With r²SCAN, we obtain for a neutral missing Cu atom (site 2 of 3) in Ca1 Cu12 [C2/m, #12] (26-atom supercell, Ca-rich conditions) an energy of formation of 0.83 eV.

With HSE06, we obtain for the (10-10) facet of Al3 Ir1 Nb2 [P6<sub>3</sub>/mmc, #194] (13.4 Å slab) a density of states within about 0.2 eV of the Fermi energy of 0.362 states/eV per atom.

Calculations on a (100)-oriented slab of Hf3 Si1 (~11 Å thick) with HSE06 yield a work function of 3.65 eV.

Calculations on a neutral Al-on-Ga antisite defect (9-fold site) in Al1 Ga5 Sc4 [P4/m, #83] (30-atom simulation cell) with LDA yield a density of states within about 0.4 eV of the Fermi energy of 0.500 states/eV per atom.

With MACE-MPA-0 (machine-learned potential), we obtain for Co3 Ga2 Ge2 [Immm, #71] a mean atomic volume of 13.2 Å³ per atom.

With r²SCAN, we obtain for O6 Sc1 Y3 [R-3, #148] an E<sub>onset</sub> (α = 10 μm⁻¹) of 5.591 eV, a reflectance (589 nm) of 11.22 %, an index of refraction at 589 nm of 2.007, a k at 589 nm of 0.000, an index of refraction at 193 nm of 2.708 and a k at 193 nm of 0.733.

With PBEsol, we obtain for Y6In3O2 [I4/mmm] a mean atomic volume of 23.8 Å³ per atom.

With r²SCAN, we obtain for a neutral Mo vacancy in a sheet of NbMoSe4 (36-atom cell) a work function of 5.61 eV.

With vdW-DF, we obtain for a neutral missing Ti atom in Ga2 N1 Ti3 [P4<sub>1</sub>32, #213] (24-atom supercell, referenced to the pure elements) (remark: doubtful: it includes the strain energy of another functional's geometry) an energy of formation of 2.24 eV.

With HSE06+D3(BJ), we obtain for Hf2 Se3 Te3 [Pm, #6] a mixing energy relative to HfTe<sub>3</sub> and HfSe<sub>3</sub> in the P-1 structure of 16.04 meV per atom.

With r²SCAN, we obtain for the (10-10) facet of Ga1 Mg1 Sc1 [P6<sub>3</sub>/mmc, #194] (16.4 Å slab) a density of states within about 0.2 eV of the Fermi energy of 0.640 states/eV per atom.

With HSE06, we obtain for a (110)-oriented slab of Al3 Cu4 W1 (≈8 Å thick, Al → Ir substitution at the outermost Al sites) a work function of 4.73 eV.

With HSE06, we obtain for a neutral missing In atom (site 2 of 2) in Al2 In3 N5 [Imm2, #44] (30-atom supercell, referenced to the pure elements) (remark: doubtful: it includes the strain energy of another functional's geometry) an energy of formation of 6.26 eV.

Calculations on the (100) surface of TiPt5 [Cmmm] (9.7 Å film) with r²SCAN+SOC yield a work function of 5.14 eV.

With GW (G0W0@r²SCAN), we obtain for a neutral S-on-Pb antisite defect in Cd1 Pb1 S3 Sn1 [P3m1, #156] (24-atom simulation cell) a calculated maximum gap around the Fermi energy of 1.268 eV and a calculated energy separation between the highest filled and lowest empty states of 1.268 eV.

With r²SCAN+rVV10, we obtain for the (001) facet of Co1 Ge2 Hf3 [Pnma, #62] (15.4 Å slab) a work function of 4.32 eV.